{"formula": "alpha-GaN", "case": "Fe_Ga-Zn_Ga associate, in its lowest form at each charge", "xc": "DFT-r2SCAN", "remark": "not checked against measurements", "lowest principal value of the force dipole tensor at defect charge q = 0 (positive when it dilates the crystal) [eV]": -2.4, "P_2 (q = 0), elastic dipole tensor eigenvalue with P_1 ≤ P_2 ≤ P_3 (positive for expansion) [eV]": 3.2, "largest eigenvalue of the defect force-dipole tensor at charge 0 (positive when the defect expands the lattice) [eV]": 3.4}
{"formula": "the reaction CH3NC(CH3)NCH2* + O* → CH3NC(CH3)NCH* + OH* on Cu(111)", "xc": "optB88-vdW//rev-vdW-DF2", "remark": "the same calculation in rev-vdW-DF2 missed its lab check", "activation barrier with respect to the separately adsorbed reactants [eV]": 0.82}
{"formula": "added Mo atom in a-Na2Si2O5", "case": "charge 0, mean over cells' lowest sites", "xc": "PBEsol on r2SCAN geometries", "remark": "not checked against measurements; a learned potential made the glass; this method may prefer other sites", "insertion energy relative to bulk Mo [eV]": 4.00, "solution energy relative to a free molybdenum atom [eV]": -3.12}
{"formula": "hexagonal Re", "sg": "#194", "case": "freestanding 0.89 nm thick membrane with (0001) surface orientation, made, 4 atomic layers, 300 K, current along [1-100]", "xc": "DFT-r2SCAN", "remark": "not checked against measurements", "ballistic electrical conductance per unit width with a rigid -0.2 eV shift of the Fermi level [G₀/nm]": 15.9, "ballistic electrical conductance per unit width with a rigid -0.1 eV shift of the Fermi level [G₀/nm]": 15.3, "ballistic electrical conductance per unit width with a rigid +0.1 eV shift of the Fermi level [G₀/nm]": 12.2, "ballistic electrical conductance per unit width with a rigid +0.2 eV shift of the Fermi level [G₀/nm]": 12.1}
{"formula": "non-crystalline La2Si2O7", "case": "reaction La-O + CH3OH → La-OCH3 + H-O of one molecule with one La-O bond, at one 2.36 Å bond picked for a low transition state, with the attacked La bonded to 6 O, and the leaving O to 1 Si and 2 La at angles of 101° and 165° to the bond", "xc": "rev-vdW-DF2 on r2SCAN+rVV10 geometries", "remark": "not checked against measurements; a learned potential made the glass; other bonds change too; the search is unsure in glasses with a metal", "reactant complex energy with respect to the isolated molecule and the empty glass [eV]": -0.82}
{"formula": "SiCl3N(CH3)2* → N(CH3)2* + SiCl3* on the Si-terminated ZrSi2(021) surface (c < a < b)", "xc": "r2SCAN+rVV10//rev-vdW-DF2", "remark": "not checked against measurements", "surface reaction energy ΔE, each adsorbate in its own cell [eV]": -1.37}
{"formula": "a 3-atom Mg cluster on bare CoSi2(111), ending in a Si-Co-Si trilayer", "case": "lowest flat-lying form", "xc": "r2SCAN+rVV10", "d_min(Mg-Mg) in the cluster [Å]": 3.83, "nearest-neighbor distance to a surface Si atom [Å]": 2.58, "cluster charge by Bader (QTAIM) partitioning [e]": 4.48, "total Hirshfeld spin moment of the cluster [μ_B]": 0.0, "cluster adhesion energy referenced to the unrelaxed gas-phase cluster in its supported shape (positive means bound) [eV]": 8.51}
{"formula": "reaction 9 Cu(dmap)2(g) + 18 [Al(CH3)2Cl]2(g) → Cu9Al4(s) + 18 Al(dmap)Cl2(g) + 14 Al(CH3)3(g) + 30 CH3(g)", "case": "dmap: 1-dimethylamino-2-propoxide", "xc": "optB88-vdW//rev-vdW-DF2", "remark": "this method missed its lab check, putting depositions too far uphill", "reaction energy without zero-point or thermal corrections [eV]": 31.43, "reaction free energy at 200 °C with each gas at 1 bar [eV]": 3.32, "reaction free energy at 300 °C with each gas at 1 bar [eV]": -1.85, "reaction free energy at 400 °C with each gas at 1 bar [eV]": -6.94}